DFT results

- C1 N2 Re3 W4 [P-6m2]: r2SCAN, with independent particles film extinction coefficient at 365 nm 2.52, optical constant n of the film at a wavelength of 365 nm 3.50
- Mn1 W3 [Fm-3m]: r2SCAN+rVV10, with independent particles film extinction coefficient at 365 nm 3.00, optical constant n of the film at a wavelength of 365 nm 3.19
- Ge3 Ir3 Nb1 Ta1 V1 [Imm2]: r2SCAN with the gap of HSE06, with independent particles film extinction coefficient at 365 nm 2.44, optical constant n of the film at a wavelength of 365 nm 3.84
- Al3 La1 Na1 Si5 [P3m1]: r2SCAN, with independent particles film extinction coefficient at 365 nm 2.57, optical constant n of the film at a wavelength of 365 nm 3.49
- Ag1 Ge2 P3 [Cmc2<sub>1</sub>]: r2SCAN with the gap of HSE06, with independent particles film extinction coefficient at 365 nm 2.00, optical constant n of the film at a wavelength of 365 nm 3.75
- YZnSn [P63/mmc]: r2SCAN, with independent particles film extinction coefficient at 365 nm 2.70, optical constant n of the film at a wavelength of 365 nm 2.85
- MgHf3N4 [Pm-3m]: r2SCAN, with independent particles film extinction coefficient at 365 nm 0.12, optical constant n of the film at a wavelength of 365 nm 1.99
- Be2 Ni4 Si1 [I4/mmm]: r2SCAN, with independent particles film extinction coefficient at 365 nm 2.11, optical constant n of the film at a wavelength of 365 nm 1.92
- Ag2 Ca1 O4 [I4<sub>1</sub>/a]: r2SCAN with the gap of HSE06, with independent particles film extinction coefficient at 365 nm 0.62, optical constant n of the film at a wavelength of 365 nm 3.77
- trigonal dititanium carbide [R-3m]: r2SCAN, with independent particles film extinction coefficient at 365 nm 2.07, optical constant n of the film at a wavelength of 365 nm 2.89
- Co1 Re1 Si3 [Pbcn]: r2SCAN, with independent particles film extinction coefficient at 365 nm 2.01, optical constant n of the film at a wavelength of 365 nm 3.97
- 3R-tungsten diselenide [R3m]: r2SCAN with the gap of HSE06, with independent particles film extinction coefficient at 365 nm 1.89, optical constant n of the film at a wavelength of 365 nm 3.97